Crystal  System  Functional  Result
transition state of the gas-phase reaction Hf(MeCp)2(CH3)2 + Si(OH)2(OSiH3)2 → Hf(OSi(OH)(OSiH3)2)(MeCp)2(CH3) + CH4  singlet path; second reactant: a molecular model of a geminal silanol; surface modeled: silica  ωB97X-D3(BJ)  length of the developing hydrogen–carbon bond 1.58 Å; Mayer bond order of the forming H-C bond 0.28
transition state of the gas-phase protolysis TiCpCl3 + HCOOH → Ti(HCOO)Cl3 + CpH  singlet pathway  ωB97X-D3(BJ)  length of the developing hydrogen–carbon bond 1.39 Å; Mayer bond order of the forming H-C bond 0.47
complex between the products Rh(CH₂CHCH₂)₂(PH₂) and CH₃CHCH₂ of the gas-phase Rh(CH₂CHCH₂)₃ + PH₃ protolysis  S = 0  ωB97X-D3(BJ)  separation of the hydrogen and carbon atoms between which the reaction forms a bond 1.10 Å; MBO of the H–C bond that forms in the reaction 0.96
transition state for the gas-phase protolysis reaction Ga(C₂H₅)₂(OH) + H₂O → Ga(C₂H₅)(OH)₂ + C₂H₆  singlet pathway  ωB97X-D3(BJ)  length of the developing hydrogen–carbon bond 1.44 Å; Mayer bond order of the forming H-C bond 0.40
the reactant complex of the gas-phase protolysis Al(CH3)(NH2)2 + NH3 → Al(NH2)3 + CH4  singlet  ωB97X-D3(BJ)  separation of the hydrogen and carbon atoms between which the reaction forms a bond 3.10 Å; MBO of the H–C bond that forms in the reaction 0.00
transition state of the gas-phase protolysis Pt(CH3)3Cp + HBr → Pt(CH3)3Br + CpH  singlet pathway  ωB97X-D3(BJ)  length of the developing hydrogen–carbon bond 1.92 Å; Mayer bond order of the forming H-C bond 0.09
transition state of the gas-phase protolysis Si(CH3)2(N(CH3)2)(OCH3) + CH3OH → Si(CH3)(N(CH3)2)(OCH3)2 + CH4  singlet pathway  ωB97X-D3(BJ)  length of the developing hydrogen–carbon bond 1.53 Å; Mayer bond order of the forming H-C bond 0.33
transition state of the gas-phase protolysis Ni(CH2CHCH2)Cp + PH3 → Ni(PH2)Cp + CH3CHCH2  singlet pathway  ωB97X-D3(BJ)  length of the developing hydrogen–carbon bond 1.42 Å; Mayer bond order of the forming H-C bond 0.46
transition state for the gas-phase protolysis reaction W(CH₃)₆ + HBr → W(CH₃)₅Br + CH₄  singlet pathway  ωB97X-D3(BJ)  length of the developing hydrogen–carbon bond 1.75 Å; Mayer bond order of the forming H-C bond 0.14
complex between the products Co(OOH)(CO)₃ and CH₃CHCH₂ of the gas-phase Co(CH₂CHCH₂)(CO)₃ + H₂O₂ protolysis  S = 0  ωB97X-D3(BJ)  separation of the hydrogen and carbon atoms between which the reaction forms a bond 1.10 Å; MBO of the H–C bond that forms in the reaction 0.96